Computed values

Task: estimate the DFT-HSE06 result for KOsCl6 (F-43m).
Answer: calculated band gap 2.0 eV